Simulation summary

InAl3P4 (P-43m), Ar_i defect, an ordered alloy by r²SCAN → Bader charge of the Ar atom in charge state +2 -0.11 e, Bader charge of the Ar atom in charge state 0 -0.22 e